Calculated properties

[r2SCAN+rVV10] rock salt ScSe in Fm-3m: enthalpy of formation = -1.83 eV atom⁻¹
[DFT (PBE)] H3C–Si(O)–Si–OH dimers at −2% strain: destabilization energy from strain and crowding = 1.21 eV per dimer, ionization energy = 4.15 eV
[RPBE with the computational hydrogen electrode] Rh3Ag/Ir(111) surface: η_ORR = 1.19 V, η_HER = 0.32 V
[r2SCAN, with faces that a learned potential relaxed and DFT didn't] trigonal BIPY3 in P3m1: energy of formation of a 5 nm nanocrystal based on surface slabs optimised with an ML potential instead of DFT = -0.897 eV atom⁻¹
[VASP (PBE)] Rh(100) surface kept at 440 K and dosed with palladium at 0.5 ML/s: surface diffusion barrier on terraces = 0.694 eV, step-down diffusion barrier = 0.729 eV, log10 of the island density in cm⁻² = 12.53, share of the seed surface remaining bare after 1 ML of growth = 16.3 %, atoms embedded in the seed layer by exchange = 0.0 %
[r2SCAN meta-GGA] orthorhombic Al3B2LiO8 in Pmc2_1, neutral B monovacancy (VB), B-rich growth conditions: ΔE_f = 9.61 eV
[our DFT code (r2SCAN)] GaAs with a GaP content of 40% and beryllium doping of 10^17.9 cm⁻³, for a growth temperature of 600 °C and an anion share of 0.4 (remark: in holes, at the solubility limit): common logarithm of the doping limit per cubic centimetre = 19.92
[r2SCAN meta-GGA] tetragonal Ca4LaO5 in I4/m: mean atomic volume = 14.5 Å3/atom
[r2SCAN+D4] ThNI in P4/nmm: E_exf per unit area = 13.2 meV Å⁻²
[r2SCAN meta-GGA] tetragonal F4HgRb2 in I4/mmm: conduction-band effective mass = 0.65 m_0
[r2SCAN meta-GGA] tetragonal CaHf3Pd2 in P4/mmm, non-spin-polarized: density = 10.46 g/cm^3, cohesive energy = 5.37 eV atom⁻¹, density of states at the Fermi energy = 0.83 per eV per atom
[r2SCAN+rVV10] orthorhombic AsCaCs in Pnma: calculated energy gap = 1.94 eV